cubic gallium(III) arsenide, H substitutional on As, charge state -2, H relaxed off-center, resembling an interstitial–vacancy pair by HSE06 (remark: from a small supercell, whose images affect the defect strongly; rough, as an atom is too loosely held to be harmonic) → H–Ga bond-stretching force constant (closest Ga atom among the neighbours of H and of its original site) 8.4 eV/Å², longitudinal force constant between H and the 2nd nearest of the Ga atoms neighboring it or its starting site 0.5 eV/Å², H–Ga stretching force constant for the 3rd to 4th nearest Ga among the neighbors of H and of its initial site 0.2 eV/Å², H–As bond-stretching force constant k (2 closest As among the neighbours of H and of its original site) 0.8 eV/Å²